Calculated properties

a regular Ga-O bond near the interface of amorphous Al2O3 on amorphous InGa3Zn2O8, 0.9 Å into the amorphous InGa3Zn2O8 from interface 2, total charge 0, reaction: Ga-O + H2 → Ga-H + H-O by HSE06 (remark: one path at one site in one model; not checked against measurements) → energy of the initial state relative to the neutral site alone and H2 in the gas 0.64 eV, energy of the transition state relative to the neutral site alone and H2 in the gas 1.58 eV, energy of the final state relative to the neutral site alone and H2 in the gas 1.17 eV
bare Si(100) slab with p(2×2) buckled dimer rows, etch step NF3(g) → F (on 1 Si) + NF2 (on 1 Si) (NF3 breaking its N-F bond), in-plane supercell area: 1.18 nm2 by r2SCAN+rVV10 → F-N distance at the transition state (a bond that the reaction breaks) 1.55 Å, lower bound on the transition state's imaginary frequency 420 cm-1